Crystal  Symmetry  Method  N(EF) [per eV per atom]
Sc3Zr2Bi3  P6_3/mcm  r²SCAN  0.46
AlIr2O6  P321  r²SCAN  0.44
HfMn2Pd8  C2/m  r²SCAN  0.44
Zr2Pd3Si4  Cmce  r²SCAN  0.37
Y6NiS5  C2/m  r²SCAN  0.27
AgCuPuS3  P-1  r²SCAN  0.39
WRh5Zn4  P4/mmm  r²SCAN  0.52
ZrCuZn2  F-43m  r²SCAN  0.32
K4Tl3Cl8  C2/m  r2SCAN+rVV10  0.50
Sr2ScPt4Zn3  P-4m2  r²SCAN  0.51
CsCuScTe3  P2_1/m  r2SCAN+rVV10  0.35
Ca4Rh7Sb6  Im-3m  r²SCAN  0.38